Calculated properties

With PBEsol (partly with r²SCAN force constants) + T-matrix, we obtain for Ca on Si's site in 3C-SiC in F-43m (charge +1, 3 unpaired electrons) (remark: not checked against measurements; the defect's scattering is probably a little low; a weak resonance can come from the cell's size; leaves out scattering by the defect's spin or reorientation; from a small supercell, whose images affect the defect strongly) a frequency of resonant phonon scattering of 3.6 THz.